hydroxylated α-cristobalite SiO₂(101) (single silanols, 4.9 OH/nm²), band of the rock of CH3 bonded to two Al (mixed with the Si-O stretch of OH bonded to Al and Si; the higher in wavenumber of 2 such; one mode per cell) at the reacting site after the step O-SiMe3* + Al2Me6 → O-Al2Me5* + SiMe4 (earlier: SiMe3(NMe2) binds at O-H and loses NMe2 as HNMe2), cell area 1.6 nm² / GGA-PBEsol (remark: such values missed their lab check in r2SCAN+rVV10; the product may have lower forms) / harmonic vibrational frequency: 825 cm^-1